DFT results

* F1 P1 Sb1 Tl1 (space group #160), antimony-site germanium, sublattice concentration 1/7: PBE (remark: doubtful) net spin magnetization integrated over the cell 0.407 μB, largest atomic spin magnetic moment 0.061 μB
* Cs6OCl4 (space group R-3c), Te substituting for Cl (8-fold site), 1 in 16: r2SCAN net spin magnetization integrated over the cell 1 μB, largest atomic spin magnetic moment 0.267 μB
* Hf1 O4 Zr1 (space group #115), neutral zirconium-site vacancy, 24-atom simulation cell: WC net spin magnetization integrated over the cell 4 μB, largest atomic spin magnetic moment 0.413 μB
* Ge2 Li1 N6 Na1 Si2 (space group #8), nitrogen-site carbon (next to 2 Ge), 16.7% C-doped: PBE+D3 net spin magnetization integrated over the cell 1 μB, largest atomic spin magnetic moment 0.726 μB